DFT results

a dielectric-dependent hybrid+SOC predicts that the K<sub>0.5</sub>Ag<sub>0.5</sub>NbO<sub>3</sub>/La<sub>0.5</sub>Y<sub>0.5</sub>ScO<sub>3</sub> interface on K<sub>0.5</sub>Ag<sub>0.5</sub>NbO<sub>3</sub>(001) has a valence band offset of K<sub>0.5</sub>Ag<sub>0.5</sub>NbO<sub>3</sub> with respect to La<sub>0.5</sub>Y<sub>0.5</sub>ScO<sub>3</sub> of 0.478 eV, a theoretical E<sub>g</sub>(K<sub>0.5</sub>Ag<sub>0.5</sub>NbO<sub>3</sub>) of 2.731 eV and a theoretical E<sub>g</sub>(La<sub>0.5</sub>Y<sub>0.5</sub>ScO<sub>3</sub>) of 6.344 eV.